[the RPA on a reaction (on r2SCAN's orbitals)] LaYH4 in P4/nmm: ΔE_RPA for H2 evolution = 1.90 eV per molecule
[r2SCAN meta-GGA] Gd3Ni2Pb in #108: computed bandgap energy = 0.00 eV
[r2SCAN meta-GGA] N2Ti2W in #129: shear modulus G = 165.7 GPa, E = 418 GPa
[r2SCAN meta-GGA] NiPd6Sb in #225, (331) surface plane: specific surface energy = 1.48 J/m2
[r2SCAN meta-GGA] Ca5Fe6O14 in R-3: calculated density = 3.66 g/cc, E_hull (compound itself excluded from the hull) = 80 meV/atom, E_coh = 5.40 eV/atom
[r2SCAN meta-GGA] BiMn2Sn in #62: V/N = 22.5 Å^3/atom
[PBEsol+DMFT at 600 K with a fixed double counting, paramagnetic] marcasite-type manganese diantimonide, double counting: fixed, bands: pbesol, kelvin: 600: PM-state E_gap (DMFT) = 0.0 eV, DMFT long-time local moment along one axis in the paramagnetic state, maximum over sites = 2.11 Bohr magnetons, largest equal-time local moment along one axis in DMFT = 2.67 Bohr magnetons
[r2SCAN meta-GGA] B2Co5Si in #140 (remark: the magnetic order is undecided): maximum local moment m_max = 1.25 Bohr magnetons, volume magnetization μ_0M = 0.86 T, abs(P(E_F)) = 3 %, magnetic energy difference ΔE = E_other − E_FM (lowest-energy other order) = 2 meV per magnetic atom